First-principles data

We ran ωB97M-V/C-PCM//B3LYP-D4 on the aqueous oxidation of the Si-H bond of SiH(GeH3)2-H (a SiGe cluster model) by H2O2 with HCl (3 additional explicit water molecules, 1 M preassociated etchant, single-step oxidation) (remark: this method missed its lab check; the change with temperature is unreliable; probably too high, as this functional overestimates saddles with a long O-O bond) and found that its per-bond log10 TST rate (rate in s⁻¹) for 1 M preassociated etchant at T = 80 °C is -9.7. When H3PO4-assisted hydrolysis of the Si-O bond of Si(CH2SiH3)(OH)2-OSiH3 in water (cluster model of a low-k film or silane monolayer) (1 M etchant, 3 more waters treated explicitly, associative channel) is calculated with PBE0-D3(BJ)/SMD//B3LYP-D4 (remark: this method missed its lab check; the change with temperature is unreliable), the log10 k (Eyring, per bond, k in s⁻¹, 80 °C, 1 M etchant) is -2.9 and the log10 k (Eyring, per bond, k in s⁻¹, 160 °C, 1 M etchant) is -2.0. We ran r²SCAN-D4/SMD//B3LYP-D4 on aqueous Si-Ge oxidation by CH3CO3H (SiGe cluster model: Si(OH)3-Ge(GeH3)3) (3 additional explicit water molecules, 1 M etchant, stepwise oxidation) (remark: this method missed its lab check; the change with temperature is unreliable; ωB97M-V's barriers for Ge and SiGe are far above those from measured etch rates) and found that its log10 k (Eyring, per bond, k in s⁻¹, 80 °C, 1 M etchant) is 2.7. We ran LC-ωPBE-D3(BJ)/SMD//B3LYP-D4 on Si-Ge bond oxidation in an aqueous medium with ClO⁻ as the oxidant (SiGe represented by a SiH3-GeH3 cluster) (3 additional explicit water molecules, 1 M etchant, single-step oxidation) (remark: this method missed its lab check; the change with temperature is unreliable; only the oxidant's O transfer was searched, and its Cl transfer may be much faster; ωB97M-V's barriers for Ge and SiGe are far above those from measured etch rates) and found that its log10 k (Eyring, per bond, k in s⁻¹, 80 °C, 1 M etchant) is -1.1. We ran PBE0-D3(BJ)/SMD//B3LYP-D4 on the oxidation of the germanium model compound Ge(OH)F2–GeH3 at its Ge–Ge bond by the HO2⁻ anion in water (3 additional explicit water molecules, 1 M etchant, stepwise oxidation) (remark: this method missed its lab check; the change with temperature is unreliable; B3LYP-D4 and ωB97M-V disagree, so the saddle may be misplaced; ωB97M-V's barriers for Ge and SiGe are far above those from measured etch rates) and found that its log10 k (Eyring, per bond, k in s⁻¹, 80 °C, 1 M etchant) is 1.3. We ran r²SCAN-D4/SMD//B3LYP-D4 on rupture of the Si-N bond of Si(NHSiH3)2(NH2)-NH2 (cluster model of silicon nitride) in aqueous solution by the anion HO2⁻ with its O-O bond kept (1 M etchant, 3 more waters treated explicitly, associative channel) (remark: this method missed its lab check; the change with temperature is unreliable; ωB97M-V's Si-N barriers are far below those from measured etch rates) and found that its log10 k (Eyring, per bond, k in s⁻¹, 80 °C, 1 M etchant) is 6.3. When the breaking of the Ta-O bond in a cluster model of Ta2O5, TaO(OH)2-OTaO(OH)2, on reaction with H2PO4⁻ in the aqueous phase (3 additional explicit waters, etchant concentration 1 mol/L, via initial coordination of the entering group to the metal) is calculated with LC-ωPBE-D3(BJ)/SMD//B3LYP-D4 (remark: this method missed its lab check; the change with temperature is unreliable; the metal has fewer neighbors than in many solids, so may react far more easily than its film; the metal may hold too few waters; ωB97M-V's barriers on metals are below measured ones; forms with a further bridge, which can be much lower, were left out), the log10 k (Eyring, per bond, k in s⁻¹, 80 °C, 1 M etchant) is 4.1. When the aqueous-phase oxidation of SiHF-Si at its Si-Si bond (edge site, H-passivated Si10 cluster, (100) model) by H2O2 with F⁻ (3 extra waters included explicitly, relative to the preassociated etchant at 1 M, multistep oxidation path) is calculated with r²SCAN-D4/SMD//B3LYP-D4 (remark: this method missed its lab check; the change with temperature is unreliable; B3LYP-D4 and ωB97M-V disagree, so the saddle may be misplaced), the per-bond log10 TST rate (rate in s⁻¹) for 1 M preassociated etchant at T = 80 °C is 6.1.